At the r2SCAN+rVV10 level, In4Bi5 in C2/m shows a CIELAB lightness of 96, an a* value of 0.00, a CIELAB yellow-blue coordinate b* of 0.00 and a CIELAB chroma C* of 0.00.